| Compound | Symmetry | Case | Functional | Remark | Result |
|---|---|---|---|---|---|
| CuGaGeS4 | I-4 | - | r2SCAN+rVV10 | - | K0 56 GPa |
| Ra2Cu3O5 | Cmmm | - | r2SCAN+U with independent particles and r2SCAN+U's gap, at long wavelengths | - | zero-frequency birefringence at the independent-particle level 0.913; long-wavelength refractive index (IPA) 2.55 |
| Fe2IrSi | F-43m | - | r2SCAN meta-GGA | - | atomic volume 12 A^3/atom |
| SrTi4O9 | Pmmn | - | r2SCAN meta-GGA | - | atomic volume 12 A^3/atom |
| Sr2NbO4(001) | I4/mmm | - | r2SCAN meta-GGA | - | E_surf 0.8 J m-2 |
| CsTlPb | Cm | - | r2SCAN meta-GGA | - | K0 13 GPa |
| ThTa2O7 | Imma | - | r2SCAN+rVV10 | - | formation energy from the elements -3.4 eV/atom |
| Lu2Si2O7 | C2/m | - | DD-RSH-CAM with spin-orbit coupling | - | computed excess of the smallest direct bandgap over the fundamental bandgap at the DD-RSH-CAM level 0.00 eV |
| chalcopyrite zinc tin diphosphide | I-42d | - | derived from AMSET without the carriers' screening of phonons (r2SCAN's bands fitted to HSE06's, with spin-orbit coupling), and from the phonons' Boltzmann equation (r2SCAN) | - | peak p-type ZT at 600 K with the lattice thermal conductivity scaled from 300 K 0.163 |
| ScZrBi | I4/mmm | - | DFT (PBEsol) | - | shear modulus G 32 GPa; elastic modulus 85 GPa |
| ZnGaAsS | R3m | - | AMSET without the carriers' screening of phonons (r2SCAN's bands fitted to HSE06's, with spin-orbit coupling) | - | μe (AMSET, 900 K) 123 cm2/V·s; maximum n-type power factor at 900 K (AMSET) 11.0 μW/(cm K²); S (AMSET, ne = 10¹⁹ cm⁻³, T = 900 K) -216 uV/K; zT_max (n-type, 900 K, assumed κ_lat) 0.48; AMSET-calculated n-type mobility at 900 K along the axis with the second-highest mobility 123 cm2/V·s; electron POP scattering rate at 900 K (undoped crystal) 73.3 per ps |
| Ca2BiMnO6 | P2_1/c | - | r2SCAN meta-GGA | - | atomic volume 12 A^3/atom |
| LaNi4Rh | Cmmm | - | r2SCAN meta-GGA | - | K0 153 GPa |
| Ba3Sc4O9 | R-3 | start: r²SCAN, carriers: holes | G0W0@r2SCAN | - | single-shot GW effective mass of holes in the lightest direction 1.39 m0; maximum directional hole effective mass (G₀W₀) 4.19 m0; assured valence-band density of states effective mass in the G0W0 approximation 1.69 m0; G0W0 Fermi surface complexity factor for holes 1.1; assured Nv*K* for holes from single-shot GW 1.1 |
| PrMo2Si2C | P4/mmm | - | r2SCAN meta-GGA | 4f levels left out | computed band gap 0.0 eV |
| Mg2FeIr5B2 | P4/mbm | - | r2SCAN meta-GGA | - | formation energy from the elements -0.5 eV/atom |